First-principles data

[DFT-PBEsol] TiFe₂Al₅ (I4/mmm) (remark: doubtful: it relaxed to a cell whose proportions differ from the given one's by over 8%): formation enthalpy = -0.4 eV atom⁻¹
[r2SCAN+D3(BJ)+SOC] HgP2 (Pna21) (remark: doubtful: it includes the strain energy of another functional's geometry): formation enthalpy = 0.0 eV atom⁻¹
[DFT-HSE06] MgFe₄Sn₆ (I-42m) (remark: doubtful: it includes the strain energy of another functional's geometry): formation enthalpy = 0.1 eV atom⁻¹
[DFT-HSE06] V₈AlGe₂ (C2/m) (remark: doubtful: it includes the strain energy of another functional's geometry): formation enthalpy = -0.3 eV atom⁻¹
[PET-OMat-S (machine-learned potential)] HfTiZr₄Ga₄ (P4/m): formation enthalpy = -0.5 eV atom⁻¹
[DFT (LDA)] Mg₂Pt₅P₂ (P4/mmm) (remark: doubtful: it includes the strain energy of another functional's geometry): formation enthalpy = -0.7 eV atom⁻¹
[r2SCAN+rVV10] CaCo4Sn6 (I-42m): formation enthalpy = -0.2 eV atom⁻¹
[DFT-HSE06] Ba₄Si₂Te₇S (Pm) (remark: doubtful: it includes the strain energy of another functional's geometry): formation enthalpy = -1.3 eV atom⁻¹